Simulation summary

Crystal & Space group & Theory & Maximum energy harvesting figure of merit e$_{31}$,f²/ε [GPa] & Piezoelectric d coefficient for hydrostatic loading [pC/N] & Highest piezoelectric charge constant in shear [pC/N] & Maximum thickness-shear electromechanical coupling coefficient k² [%] \\
\hline
Na$_{4}$Mg$_{5}$Se$_{5}$Cl$_{4}$ & Pmmn & a symmetry test for piezoelectricity & 0.0 & 0.0 & 0.0 & 0.0 \\
ordered Rb$_{0.5}$Li$_{0.5}$Cl & Cmcm & a symmetry test for piezoelectricity & 0.0 & 0.0 & 0.0 & 0.0 \\
rock-salt BaO & Fm$\bar{3}$m & a symmetry test for piezoelectricity & 0.0 & 0.0 & 0.0 & 0.0 \\